Computed values

With r2SCAN+rVV10, we obtain for a gain peak (mostly the Si-H stretch of SiH2 bonded to Ge and Si) in the infrared difference spectrum (after less before, reacting groups only, field normal to the surface, 20 cm-1 line width) of the step Si2H6(g) → Si2H5* + H* (at two bonded surface atoms (bare Si and bare Ge)) on otherwise H-covered Si(110) (1.3 nm² cell) (remark: not checked against measurements; the product may have lower forms) an increase in IIR per cell, reported as one line of the same peak amplitude of 11 km/mol.
With r2SCAN+rVV10, we obtain for a gain peak (mostly the antisymmetric N-C stretch of CH3 bonded to N) in the infrared difference spectrum (after less before, reacting groups only, field normal to the surface, 20 cm-1 line width) of the step O-SiMe3* + SiH(NMe2)3 → O-SiH(NMe2)2* + SiMe3(NMe2) (earlier: SiMe3(NMe2) binds at O-H and loses NMe2 as HNMe2) on SiO2(101) (α-cristobalite, 4.9 single silanols/nm²) (simulation cell of 1.6 nm²) (remark: not checked against measurements; the product may have lower forms) an increase in IIR per cell, reported as one line of the same peak amplitude of 17 km/mol.
With r2SCAN+rVV10, we obtain for a gain peak (mostly the N-H stretch of hydrogen-bonded NH2 bonded to Si) in the infrared difference spectrum (after less before, reacting groups only, field normal to the surface, 20 cm-1 line width) of the step N-HfCl2(NH2)* + NH3 → N-HfCl(NH2)2* + HCl (earlier: HfCl4 binds at N-H and loses Cl as HCl, then NH3 replaces the grafted group's Cl with NH2, releasing HCl) on β-Si3N4(0001) with 6.0 NH2 and 6.0 NH per nm² (1.5 nm² cell) (remark: not checked against measurements; the product may have lower forms) an increase in IIR per cell, reported as one line of the same peak amplitude of 28 km/mol.
With r2SCAN+rVV10, we obtain for a gain peak (mostly the antisymmetric deformation of CH3 bonded to Si) in the infrared difference spectrum (after less before, reacting groups only, field normal to the surface, 20 cm-1 line width) of the step SiMe2(NMe2)2 → SiMe2(NMe2)* + NMe2* on pristine m-HfO2(-111) surface (simulation cell of 1.3 nm²) (remark: not checked against measurements; the product may have lower forms) an increase in IIR per cell, reported as one line of the same peak amplitude of 3.2 km/mol.